[HSE06] CrB-type ScGa, (1 0 0) face, film thickness 4.0 Å (remark: doubtful: it includes the strain energy of another functional's geometry): surface energy = 1.63 J/m²
[HSE06] Mn3Cu4Ge2 (space group P-62m, #189), (10-10) face, film thickness 6.0 Å (remark: doubtful: it includes the strain energy of another functional's geometry): surface energy = 1.02 J/m²
[r2SCAN] Na2ThAg2Se4 (space group C2/m), (001) surface, 20.8 Å film: surface energy = 0.20 J/m²
[SevenNet-l3i5 (machine-learned potential)] FeCoPt (space group P-6m2), (11-20) surface, 4.1 Å film: surface energy = 1.87 J/m²
[LDA] SnGeSeTe (space group Cc, #9), (0 1 0) face, film thickness 4.2 Å (remark: doubtful: it includes the strain energy of another functional's geometry): surface energy = 0.37 J/m²
[PBEsol] MnRh5Cu2 (space group I4/mmm), (100) surface, 9.4 Å film: surface energy = 2.58 J/m²
[PBEsol] LiMgPdSn (space group F-43m, #216), (1 1 0) face, film thickness 9.1 Å: surface energy = 0.94 J/m²
[PBEsol] LaAgSeTe (space group R-3m, #166), (11-20) face, film thickness 11.8 Å: surface energy = 0.46 J/m²
[HSE06] TaNb3Ru4 (space group P4/mmm, #123), (1 1 0) face, film thickness 6.4 Å (remark: doubtful: it includes the strain energy of another functional's geometry): surface energy = 2.56 J/m²
[PBEsol] ThCr2Si2-type SmCo2Si2, (1 0 1) face, film thickness 10.8 Å: surface energy = 2.12 J/m²
[HSE12] TiNbNi2Zn2 (space group P-3m1), (11-20) surface, 8.5 Å film (remark: doubtful: it includes the strain energy of another functional's geometry): surface energy = 2.27 J/m²
[r2SCAN] SrMgAu2Ga2 (space group P-3m1), (10-10) surface, 15.4 Å film: surface energy = 1.16 J/m²
[r2SCAN] Co2PdNi4 (space group R3m), (11-20) surface, 5.0 Å film (remark: doubtful: it includes the strain energy of another functional's geometry): surface energy = 2.15 J/m²
[r²SCAN+SOC] Sr2Rh3Sb4 (space group Fmmm, #69), (0 0 1) face, film thickness 19.9 Å (remark: doubtful: it includes the strain energy of another functional's geometry): surface energy = 0.18 J/m²
[r2SCAN] Sr2PtZn (space group P21/m, #11), (1 0 0) face, film thickness 17.3 Å: surface energy = 0.57 J/m²
[PBEsol] FrZnBi (space group P-6m2, #187), (11-20) face, film thickness 4.7 Å: surface energy = 0.28 J/m²
[rev-vdW-DF2] Pd3Au3Cu2 (space group Immm, #71), (1 0 0) face, film thickness 3.9 Å (remark: doubtful: it includes the strain energy of another functional's geometry): surface energy = 1.71 J/m²
[HISS] In4GaAsSb4 (space group Imm2, #44), (0 1 0) face, film thickness 9.0 Å (remark: doubtful: it includes the strain energy of another functional's geometry): surface energy = 0.50 J/m²
[SevenNet-0 (machine-learned potential)] Sr2Cu2ZnO2S2 (space group I4/mmm, #139), (1 0 0) face, film thickness 7.9 Å: surface energy = 0.61 J/m²
[PBEsol] Ba2IrO3 (space group Immm), (001) surface, 13.3 Å film: surface energy = 0.51 J/m²
[PBEsol] Au2In (space group I4/mcm, #140), (1 0 1) face, film thickness 6.8 Å: surface energy = 0.76 J/m²
[MACE-MPA-0 (machine-learned potential)] HfTi2N (space group Cmmm, #65), (1 0 0) face, film thickness 6.8 Å: surface energy = 1.64 J/m²
[r2SCAN] Hf4VC5 (space group I4/mmm), (110) surface, 9.1 Å film: surface energy = 1.57 J/m²
[LDA] In2GaP2Sb (space group I-4m2, #119), (1 0 0) face, film thickness 10.5 Å (remark: doubtful: it includes the strain energy of another functional's geometry): surface energy = 0.63 J/m²